Simulation summary

α-cristobalite SiO2(101) with 4.9 single silanols per nm², C atom (in C6H19GaN3; bonded to 3 H and N; C-N 1.48 Å; one of 2 alike) of reacted Ga(NMe2)3 (turned into C6H19GaN3 (with H from the slab, on O)), coverage 0.61 per nm² | HSE06 ΔSCF on r²SCAN+rVV10 geometries (remark: not checked against measurements; other products may be lower) | core-level C 1s binding-energy shift (relative to C bonded to 3 H and N in gaseous Ga(NMe2)3): 0.88 eV